Q: What does PBEsol ΔSCF on r2SCAN+rVV10 geometries give for a surface Ni atom (bonded to 6 Al and 3 Ni, and to Mo of the adsorbate; 0.3 Å below the adsorbate-free surface's top heavy atom) beside intact adsorbed MoF6 on clean NiAl(110) (surface concentration Γ = 1.08 nm⁻²) (remark: its lab check passed, but had no case like this; partly dissociated, with a bond stretched by over 18%)?
A: The Ni 2p3/2 core-level binding energy (CLBE, Fermi-level reference, aligned to one measured peak) is 852.91 eV and the Ni 2p3/2 chemical shift referenced to the substrate's own Ni 2p3/2 line is 0.04 eV.

Task: estimate the PBEsol ΔSCF on r2SCAN+rVV10 geometries result for a surface Ni atom (bonded to 4 Si, and to S of the adsorbate; 0.1 Å above the adsorbate-free surface's top heavy atom) beside intact adsorbed COS on bare (010) surface of NiSi (space group Pnma, b < a and b < c) (surface concentration Γ = 0.89 nm⁻²) (remark: its lab check passed, but had no case like this; the thin slab distorts; the surface is metastable, as it has a lower form; its calibration, in a metal, may not carry over).
Answer: Ni 2p3/2 core-level binding energy (CLBE, Fermi-level reference, aligned to one measured peak) 852.91 eV

Q: What does PBEsol ΔSCF on r2SCAN+rVV10 geometries give for a Ni atom (bonded to 2 O and 2 N) of gaseous bis(1-dimethylamino-2-propoxo)nickel (Ni(dmap)2) (isolated-molecule calculation) (remark: its lab check passed, but lacked some of these elements; its calibration, in a metal, may not carry over; functionals disagree widely; less sure for a transition metal in a compound)?
A: The EB(Ni 2p3/2) (E_vac = 0, calibrated to one experimental line) is 858.69 eV.